DFT results

HSE06 predicts that PdNiSn4 (P4/mmm) has a DOS near EF (about ±0.2 eV) of 0.338 states/eV per atom.

PBEsol predicts that the (110) face of AuCu (Pm-3m) (6.5 Å film) (remark: doubtful) has a DOS near EF (about ±0.2 eV) of 0.308 states/eV per atom.

LDA gives the (111) face of In3Sn (Pm-3m) (13.6 Å film) (remark: doubtful) a DOS near EF (about ±0.2 eV) of 0.552 states/eV per atom.

r²SCAN gives the (110) face of Ni2AgSi (P4/mmm) (9.7 Å film) a DOS near EF (about ±0.2 eV) of 0.377 states/eV per atom.

HSE06 predicts that the (101) surface of TaPd5Al4 (P4/mmm) (8.7 Å film) has a DOS near EF (about ±0.2 eV) of 0.349 states/eV per atom.

PBEsol predicts that the (110) face of Ba2SrZn (P4mm) (11.4 Å film) has a DOS near EF (about ±0.2 eV) of 1.307 states/eV per atom.

PBEsol predicts that the (101) surface of Ba2La4Sb3O2 (I4/mmm) (9.7 Å film) has a DOS near EF (about ±0.2 eV) of 0.688 states/eV per atom.

PBEsol predicts that Cr3CAs (Cmcm) (remark: not the ground state; doubtful: it relaxed to a cell whose proportions differ from the given one's by over 8%) has a DOS near EF (about ±0.2 eV) of 1.001 states/eV per atom, a spin polarisation in the vicinity of the Fermi level of -6.54 % and a largest local spin magnetic moment μ_spin of 0.545 μ_B.

r2SCAN+rVV10 predicts that the (100) face of LaRhNiAl2 (P4/nmm) (4.3 Å film) has a DOS near EF (about ±0.2 eV) of 0.548 states/eV per atom.

HSE12 gives a (110) slab of Sc2PdCu2 (about 12 Å thick (on the ordered crystal's own axes), with Au for the outermost Cu) a DOS near EF (about ±0.2 eV) of 0.390 states/eV per atom.

r²SCAN gives the (001) face of NbIr (P2_1/m) (19.5 Å film) a DOS near EF (about ±0.2 eV) of 0.676 states/eV per atom.

PBEsol gives a (100) slab of W5Mo4 (about 9 Å thick, with Ru for the outermost W) a DOS near EF (about ±0.2 eV) of 0.795 states/eV per atom.